First-principles data

Within DFT (PBEsol), the band of the symmetric stretch of H bonded to B and Ru (the higher in wavenumber of 2 such; one mode per cell) at the reacting site after the step BH3 → BH2* + H* on bare Ru(0001) (1.0 nm² cell) (remark: not checked against measurements; the product may have lower forms) is found to have an IR intensity per cell with the field normal to the surface of 0.0 km/mol. Within DFT (r2SCAN), an O atom (bonded to 1 In and 4 Zn; 2.88 Å from the defect) at an O vacancy holding two H (charge 0; as two H on metals; the missing O was bonded to 2 In, 1 Ga and 1 Zn; nearest metals In at 2.0 Å, In at 2.2 Å, Ga at 2.3 Å, Zn at 2.8 Å and Ga at 3.3 Å) in amorphous In-Ga-Zn oxide (In:Ga:Zn = 3:1:2) (remark: not checked against measurements; a learned potential made the glass; includes a lasting rearrangement of the glass; with the core hole its sign may differ) is found to have an O 1s binding energy shift in the initial-state approximation, relative to the O mean in the pristine film of 0.21 eV and an initial-state O 1s core-level binding energy shift relative to the same atom in the defect-free structure of 0.28 eV. Within HSE06 ΔSCF, a Si atom (bonded to 3 O at 1.60 to 1.65 Å and 1 Si at 2.58 Å; 1.4 Å from the defect's centre; 3.4 Å into the amorphous SiO2 from the interface) at an O vacancy (charge 0; 3.1 Å into the amorphous SiO2 from the interface) in a stack of a-Hf0.5Zr0.5O2-coated a-SiO2 (remark: atoms' shifts narrowly missed their lab check; one small model of the interface; the frozen core made Si's shifts 12% too large in test molecules) is found to have an EB − ⟨EB⟩ for Si 2p (average taken inside the amorphous SiO2 without the defect) of -0.38 eV. the reaction H2* → 2 H* on Rh(111) precovered with 2.5 Me-amd per nm² (1.57 nm² cell, Me-amd: N,N'-dimethylacetamidinate) was studied in r2SCAN+rVV10//rev-vdW-DF2 (remark: the same calculation in rev-vdW-DF2 missed its lab check on clean surfaces' barriers; the slab's lower magnetic state isn't used; the clean surface's cell may differ in width), where its transition-state energy relative to that on the clean surface, both referenced to the gas phase equals 0.12 eV. The band of the bend of CH bonded to two C and W (mixed with the C-C stretch of CH bonded to two C and W; the 4th highest in wavenumber of 7 such; 2 modes per cell) at the reacting site after the step aniline → NHPh* + H* (aniline dissociates at a bond to H) on uncovered (110) face of tungsten (1.1 nm² cell) was studied in rev-vdW-DF2 (remark: such values missed their lab check in r2SCAN+rVV10; the product may have lower forms), where its intensity-weighted centroid of the harmonic frequencies equals 939 cm^-1. Within HSE06 on r2SCAN geometries, an O atom (bonded to 3 Ga; 3.36 Å from the defect) at an O vacancy holding one H (charge -1; as H on metal; the missing O was bonded to 3 Ga; nearest metals Ga at 1.8 Å, Ga at 1.8 Å, Ga at 1.9 Å, Zn at 3.6 Å and Ga at 3.6 Å) in amorphous Ga-Zn oxide (Ga:Zn = 5:1) (remark: such values missed their lab check; a learned potential made the glass; metals trap two of the electrons) is found to have an oxygen-17 quadrupolar coupling C_Q of 5.69 MHz. Within harmonic transition-state theory on optB88-vdW//rev-vdW-DF2, bond scission in SiF2I2* yielding SiFI2* + F* on Si-terminated HfSi(210) (axes chosen so that b < c < a) (remark: the same calculation in rev-vdW-DF2 missed its lab check on barriers; an adsorbate has partly split; it probably has a faster way to split) is found to have a log₁₀ of the forward rate constant kf (s⁻¹) at 200 °C of 5.2, a log₁₀ of the forward rate constant kf (s⁻¹) at 300 °C of 6.6 and a log₁₀ of the forward rate constant kf (s⁻¹) at 400 °C of 7.5. Sn-doped polar orthorhombic Hf0.5Zr0.5O2 (Pca2₁) with Sn on 6.25% of cation sites (clamped to the polar phase's (001) plane at +2% biaxial strain, in its own lowest orientation, one quasi-random Hf15Zr15Sn2O64 cell) was studied in DFT (LDA) (remark: not checked against measurements), where its energy referenced to the polar Pca21 film equals -11.7 meV per formula unit. Within r2SCAN+rVV10, the reaction Si-O + CH3OH → Si-OCH3 + H-O of one molecule with one Si-O bond in Si32P4O74 supercell representing PSG with Si/P = 8 (at one 1.62 Å bond picked as typical, with the attacked Si bonded to 4 O, and the leaving O to 2 Si at an angle of 131° to the bond, in the product) (remark: the glass is a bond-switching model) is found to have a r(Si_attacked–O_leaving) of 3.45 Å, a Si–O distance (attacked atom to the molecule's O) of 1.61 Å, an O(molecule)–H(transferred) distance of 1.70 Å and an internuclear distance r from the migrating H to the leaving-group O of 0.98 Å. Within B3LYP-D4/C-PCM with 12 explicit outer waters, aqueous [Co(C6H18N4)(H2O)2]²⁺ (octahedral, quartet, ligand bound by 4 amine N; ligand, in any protonation state: triethylenetetramine) is found to have a mean coordination bond length ⟨Co–N(amine)⟩ of 2.175 Å, a mean Co–O(water) bond distance of 2.175 Å, a no. of H-bonds donated to outer H₂O of 7 and a number of hydrogen bonds accepted from outer-sphere water molecules of 2. the reactant complex of the gas-phase protolysis Hf(NH2)3I + NH3 → Hf(NH2)4 + HI (singlet) was studied in ωB97X-D3(BJ), where its r_H–I (bond formed during the reaction) equals 3.32 Å and its MBO(H–I) for the bond formed during the reaction equals 0.00. crystalline Si3Ge (P-4m2) with 2.5×10²⁰ cm⁻³ of N impurities at 2.08% Ge-site occupancy (ordered alloy, periodic array of neutral dopants, at the undoped r2SCAN lattice, site symmetry m, no spin-orbit coupling) was studied in LAK on r2SCAN geometries (remark: not checked against measurements; another form is close in energy, and other methods may prefer it), where its undoped-host energy of the Γ–Z conduction valley 0.33 of the way from Γ toward Z, measured from the CBM equals 0.156 eV and its change in the conduction valley energy at 0.33 of the Γ→Z path relative to the band edge due to doping equals 0.051 eV.